crystal  space group  system  functional  remark  result  measured
wurtzite AlAs  P63mc  +2% uniaxial strain along [0001]  PBE0@PBE  -  calculated band-gap energy 2.9 eV  unstrained AlAs (F-43m): band gap 2.13 eV (indirect)
Mo2HfSe6  C2/m  -  r2SCAN+rVV10  -  D_calc 6.911 g/cm3; mean nearest-neighbour distance 2.557 Å; a 14.49 Å; unit-cell edge length b 3.445 Å; c 8.733 Å; conventional unit cell angle β 111.5 deg  -
Au2 In4 Pb1  I4mm  -  PET-OMAD-S (machine-learned potential)  -  C44 7.93 GPa; VRH Poisson's ratio 0.435; longitudinal sound speed in the polycrystalline material 2.350 km/s; isotropic aggregate V_S 0.796 km/s; Θ_D (elastic) 94.50 K  -
Ti2CoN2  I4/mmm  -  PBEsol  doubtful  net magnetic moment μ 0.1 μ_B/atom  -